Computed values

triclinic Ta<sub>5</sub>Cu<sub>4</sub>Ge<sub>4</sub> in #2
functional: DFT (r2SCAN)
lattice constant a: 3.666 Å
lattice constant b: 7.475 Å
lattice constant c: 7.476 Å